We ran r²SCAN with spin-orbit coupling, self-consistent on BaMgMnBi2 (P3m1, #156) and found that its magnetic anisotropy constant K (r²SCAN, self-consistent) is 0.14 MJ/m³ and its self-consistent r2SCAN magnetic anisotropy energy per magnetic atom is 0.149 meV.